compound & case & method & remark & result \\
\hline
Cl atom transfer from adsorbed SiCl$_4$ to the Si-terminated C54-TiSi$_2$(111) surface, leaving SiCl$_3$* & - & harmonic transition-state theory on RPBE//rev-vdW-DF2 & - & log10 of the backward rate constant in s⁻¹ (300 °C, per site at unit coverages) 2.3; log10 of the reaction probability per collision from the gas (300 °C) -13.5 \\
amorphous Al2O3 with 7.2 OH per nm² & HfCl4 adsorbed on a full inhibitor layer of bis(dimethylamino)dimethylsilane (bound by SiMe2(NMe2)2 + H* → SiC4H12N* + C2H7N; 1.8 per nm²), 1.11 nm² cell, gas at 10 Pa & transition-state theory on optB88-vdW//r²SCAN+rVV10 & not checked against measurements; one patch of a glass that a learned potential made; the slab has a lower form; with estimated vibrations & log10 of the equilibrium fractional coverage by the intact molecule, ignoring reactions (250 °C) -3.2 \\